With MS0, we obtain for rhombohedral MoKBr6 (R-3m, #166) a mean electron effective mass of 1.39 m_e.

Calculations on keatite (SiO2) (P43212) (+3.6% shear strain between [001] and [110]) with GGA-PBEsol yield a mean electron effective mass of 0.53 m_e. When SiO2 (amorphous) is measured, the electron mass is 0.5 m_e (film, tunnelling effective mass, thermally grown thin oxide, Fowler-Nordheim tunnelling).